Computed values

M05-2X run on InSSbSe2 [P3m1] finished: computed smallest direct gap = 2.870 eV, median energy of the optical transitions = 5.883 eV
DFT-r2SCAN run on Pd2PtYb [P4/mmm], ε_biax = -0.8% in the (001) plane finished: energy relative to the unstrained cell = 1.356 meV/atom, mean in-plane stress, positive in tension = -1.481 GPa
PET-OMAD-S+D3(BJ) (machine-learned potential) run on C2H9N11O8 [C2/c], under an applied pressure of 2 GPa (remark: without LO-TO splitting) finished: top optical phonon = 3466 cm⁻¹
DFT-r2SCAN run on Cr2Ta5 [R-3m], ε_biax = +1.5% in the (0001) plane finished: lattice constant a = 4.596 Å, lattice constant c = 18.86 Å, density = 14.56 g/cm³, mean distance to the nearest neighbour = 2.606 Å, shortest distance from Ta to its first shell of neighbours = 2.572 Å, longest distance from Ta to its first shell of neighbours = 3.221 Å
DFT (LDA) run on Hf2S6Se4Sn3 [P3m1], under an applied pressure of 2 GPa finished: mean electron mass = 0.46 electron masses
r2SCAN+rVV10 run on Mn5Ta [P-62m] finished: energy of formation = 0.1 eV per atom
DFT-PBEsol run on IrLa4S2Se [P2/m] finished: energy of formation = -1.7 eV per atom
AM05 run on LaY5Sb6 [C2/m], +1.5% shear strain between [100] and [010] finished: density of states within about 0.4 eV of the Fermi level = 0.173 states/eV per atom